Formula & Symmetry & System & Method & Remark & Result \\
\hline
PdCuZnAl & P4mm & neutral aluminum antisite on the palladium site, 32-atom cell & r²SCAN & - & average displacement of first-nearest-neighbor atoms away from the defect site 0.007 angstrom; largest displacement of a host atom 0.093 angstrom \\
NaLiSiH$_6$ & P312 & neutral lithium antisite on the silicon site, 72-atom cell & r²SCAN & doubtful: the result may have an error that comes from the set-up or the analysis & average displacement of first-nearest-neighbor atoms away from the defect site -0.259 angstrom \\